Calculations on a surface Al atom (bonded to 4 O, and to Cl of the adsorbate; 3.1 Å below the adsorbate-free surface's top heavy atom) beside reacted HfCl4 (split into Cl3Hf (on F and O) and Cl (on Al)) on amorphous Al2O3 with 7.2 F atoms/nm² (adsorbed at a surface density of 0.90 × 10¹⁴ per cm²) with r²SCAN on r²SCAN+rVV10 geometries (remark: one small patch, and a learned potential made the glass; the surface is metastable, as it has a lower form; other products may be lower) yield an atoms-in-molecules (AIM) charge on Al in the ground state of 2.48 e and a Bader charge on core-ionised Al, counting the hole's positive charge of 2.88 e.